Simulation summary

Ba$_{2}$LaTaO$_{6}$ (R$\bar{3}$), biaxially strained by +2.4% in the (10$\bar{1}$0) plane
functional: DFT-PBEsol
remark: without LO-TO splitting
highest optical phonon frequency at Γ: 756 1/cm

Ga3BP4 (R3m), at 20 GPa
functional: GFN1-xTB (tight binding)
volume per atom: 17 Å^3/atom

TiMo2Al2 (P4/mbm)
functional: MACE-MPA-0 (machine-learned potential)
ΔH$_{f}$: -0.2 eV per atom

SrZn$_{2}$In (F$\bar{4}$3m), with the lattice vectors of SrMg$_{2}$In
functional: HISS
theoretical bandgap energy: 0.0 eV

AuCu$_{7}$ (Fm$\bar{3}$m)
functional: EAM (force field)
softest optical mode frequency at q = 0 (negative if unstable): 60.54 1/cm

Ca$_{3}$BiBrCl$_{2}$ (P4/mmm)
functional: DD-r2SCANH
theoretical bandgap energy: 3.3 eV

TiAl (Pnma)
functional: DFT-PBEsol
remark: without LO-TO splitting
highest optical phonon frequency at Γ: 362 1/cm

BaCuGaGe$_{2}$ (I$\bar{4}$m2)
functional: DFT-PBEsol
D(E) averaged from about 0.2 eV below to about 0.2 eV above E$_{F}$: 0.262 states/eV per atom
directionally averaged bare plasma frequency: 3.048 eV
unscreened plasma energy in the basal plane: 3.161 eV
ω$_{p}$ ∥ c: 2.809 eV
ρ × λ (directional average): 35.94 10⁻¹⁶ Ω m²
basal-plane ρλ: 34.21 10⁻¹⁶ Ω m²

TiCuAl$_{4}$ (P4/mmm)
functional: DFT-r2SCAN
volume per atom: 18 Å^3/atom

Hf$_{3}$Nb$_{5}$Ru$_{4}$ (I4/mmm), -1% [001] uniaxial strain
functional: DFT-PBEsol
volume per atom: 17 Å^3/atom

SnGeSi (C2/m), -2.4% biaxial strain in the (100) plane
functional: DFT-HSE06
softest optical mode frequency at q = 0 (negative if unstable): 58.22 1/cm

CdHg$_{3}$Se$_{3}$Te (R3m)
functional: Stillinger-Weber (force field)
volume per atom: 29 Å^3/atom

A15 Mo3Si (Pm-3n), on the lattice of Ti3Si
functional: DFT-r2SCAN
softest optical mode frequency at q = 0 (negative if unstable): 132.4 1/cm

Na2AcLuS4 (P2/m)
functional: DFT-r2SCAN
remark: doubtful
conduction-band effective mass: 0.55 m_e

TaTi$_{2}$Si$_{3}$C$_{6}$ (P3m1)
functional: PBEsol+SOC
remark: doubtful: the average over energy may be far from the value at the Fermi level itself, and can even change the other way
D(E) averaged from about 0.4 eV below to about 0.4 eV above E$_{F}$: 0.261 states/eV per atom

Sc$_{2}$SeTe$_{2}$ (R$\bar{3}$m), +2.25% [1$\bar{1}$00]/[11$\bar{2}$0] shear strain
functional: DFT-HSE06
theoretical direct band gap: 1.667 eV

NbRhAl$_{2}$ (P4/mmm)
functional: DFT-PBEsol
ΔH$_{f}$: -0.7 eV per atom

KNaLiVSe$_{4}$ (I$\bar{4}$)
functional: DFT-r2SCAN
volume per atom: 27 Å^3/atom

Fe$_{6}$InPb$_{5}$ (Imm2)
functional: DFT-PBEsol
excess enthalpy over a mechanical mixture of P6/mmm FeIn and P6/mmm FePb: -16.56 meV/atom
Poisson's ratio (Voigt–Reuss–Hill average): 0.274
polycrystalline longitudinal sound velocity: 3.696 km/s
v$_{t}$ (polycrystal): 2.061 km/s
Debye temperature from elastic wave velocities: 257.3 K

Ta4W3 (I4/mmm)
functional: DFT-PBEsol
remark: without LO-TO splitting
highest optical phonon frequency at Γ: 190 1/cm

SrErIr$_{4}$ (F$\bar{4}$3m)
functional: DFT-r2SCAN
theoretical bandgap energy: 0.0 eV

MgZn5S2Se4 (Cm), -1.5% uniaxial strain along [001], other dimensions held
functional: DFT-r2SCAN
E(ε) − E(0): 1.969 meV/atom
σ (uniaxial, tension positive): -1.912 GPa

TiZrTa$_{2}$N$_{4}$ (Pmm2)
functional: DFT-r2SCAN
ΔH$_{f}$: -1.5 eV per atom

LaCo3Pd2 (Cmmm), -3% uniaxial strain along [010]
functional: r2SCAN+rVV10
volume per atom: 16 Å^3/atom